Simulation summary

[PET-OMAD-S (machine-learned potential)] MgZn2Si3N6 [P31m]: energy of formation = -0.74 eV/atom
[MACE-MPA-0 (machine-learned potential)] O14S2Si4Sn3Zr [#6]: energy of formation = -2.15 eV/atom
[MACE-MPA-0+D3(BJ) (machine-learned potential)] S3Th [#11]: energy of formation = -1.65 eV/atom
[PET-OMat-S (machine-learned potential)] Al8CoCuRu2 [#123]: energy of formation = -0.40 eV/atom
[rev-vdW-DF2] Co2Si2Zr [#139] (remark: doubtful: it includes the strain energy of another functional's geometry): energy of formation = -0.82 eV/atom
[DFT (PBE)] CoF4Ni [#65]: energy of formation = -1.68 eV/atom
[DFT (r2SCAN)] PbSb2Te4 [#166] (remark: doubtful: it includes the strain energy of another functional's geometry): energy of formation = -0.23 eV/atom
[PET-OMat-S (machine-learned potential)] zinc-blende CdTe [F-43m]: energy of formation = -0.46 eV/atom; vs measured: formation enthalpy = -0.499 eV/atom